{"compound": "bare TiN(100) slab", "system": "reaction Mo(CO)6 → Mo(CO)5* + CO* at a full inhibitor layer of methanethiol (bound by MeSH → CH3S* + ½ H2; 6.2 per nm²), less one molecule per cell,, 1.78 nm² surface unit cell, gas-phase pressure of 10 Pa", "method": "transition-state theory on r²SCAN+rVV10", "remark": "not checked against measurements; with estimated vibrations", "log10 of the prefactor of the reaction from the adsorbed state in s⁻¹ at 250 °C": 10.6, "log10 k_fwd (k_fwd in s⁻¹, adsorbed reactant) at 250 °C": -2.5}
{"compound": "SiOCH, modeled as methylated amorphous SiO2 with 2.8 Si-CH3 and 1.4 OH per nm²", "system": "reaction O-H* + Si(OH)(OtBu)3 → O-Si(OH)(OtBu)2* + tBuOH (Si(OH)(OtBu)3 = tris(tert-butoxy)(hydroxy)silane) at a full inhibitor layer of (dimethylamino)trimethylsilane (bound by SiMe3(NMe2) + H* → SiC3H9* + C2H7N; 0.7 per nm²), 1.45 nm² surface unit cell, gas-phase pressure of 10 Pa", "method": "transition-state theory on HSE06-D3(BJ)//r²SCAN+rVV10", "remark": "not checked against measurements; one patch of a glass that a learned potential made; the slab may have a lower form; with estimated vibrations", "log10 k_fwd (k_fwd in s⁻¹, adsorbed reactant) at 250 °C": -8.0}
{"compound": "amorphous HfO2 with 6.7 OH per nm²", "system": "reaction O-H* + HfCl4 → O-HfCl3* + HCl at a full inhibitor layer of 1,2-ethanedithiol (bound by ethanedithiol + OH* → C2H5S2* + H2O; 3.3 per nm²), 1.19 nm² cell, gas at 10 Pa", "method": "transition-state theory on optB88-vdW//r²SCAN+rVV10", "remark": "not checked against measurements; an unconfirmed saddle; one patch of a glass that a learned potential made; with estimated vibrations", "log10 k_fwd (k_fwd in s⁻¹, adsorbed reactant) at 250 °C": 1.6}
{"compound": "pristine Cu(111)", "system": "reaction [C7H5O2]* + HfCl4 → Cl* + [C7H5O2]HfCl3* at a full inhibitor layer of benzoic acid (bound by PhCOOH → C7H5O2* + ½ H2; 5.4 per nm²), 1.48 nm² surface unit cell, gas-phase pressure of 10 Pa", "method": "transition-state theory on r²SCAN+rVV10", "remark": "not checked against measurements; an inhibitor lifts off the surface, over an unknown barrier; from a constrained structure, not a true saddle; includes a rearrangement of the surface; the top may be a constrained point on the way into the layer; with estimated vibrations", "Arrhenius activation energy of the surface reaction starting from the adsorbed state at 250 °C [eV]": 1.78, "log10 of the prefactor of the reaction from the adsorbed state in s⁻¹ at 250 °C": 14.0, "log10 k_fwd (k_fwd in s⁻¹, adsorbed reactant) at 250 °C": -3.2, "log10 of the reactive sticking coefficient at 250 °C": -17.0}